Computed values

At the one-shot HSE06 on r2SCAN+rVV10 orbitals and geometries level, an unsupported 6-cation-layer (010) slab cleaved from ferroelectric o-Hf₀.₅Zr₀.₅O₂ (Pca21) (polar axis c, Hf and Zr in alternate planes, with 2 × (O replaced by 2 F) on each face per 27 Å² cell) (remark: not checked against measurements) shows a ΔE_bulk of the parent phase relative to the m-phase (P21/c) of 66.1 meV per cation. According to LDA on r2SCAN+rVV10 geometries, an unsupported 5-cation-layer (111) slab cleaved from ferroelectric o-HfO₂ (Pca21) (polar axis c, with 4 HF taken up on each face per 45 Å² cell) (remark: not checked against measurements) has a ΔE_bulk of the parent phase relative to the m-phase (P21/c) of 48.6 meV per cation. At the one-shot HSE06 on r2SCAN+rVV10 orbitals and geometries level, an unsupported 8-cation-layer ZrO₂ (110) slab cleaved from the tetragonal P42/nmc phase (indexed on a 3.6 × 3.6 × 5.2 Å cell, with 2 × (O replaced by 2 F) on each face per 26 Å² cell) (remark: not checked against measurements) shows a ΔE_bulk of the parent phase relative to the m-phase (P21/c) of 96.6 meV per cation.